According to DFT (PBEsol), HfSi4Ti2Zr [Pmmm] has a heat of formation of -0.6 eV atom⁻¹.

At the DFT (PBEsol) level, diamond-cubic Ge [Fd-3m] shows a bulk modulus B_0 of 69 GPa. In the lab, Ge (Fd-3m) shows a bulk modulus of 77.2 GPa.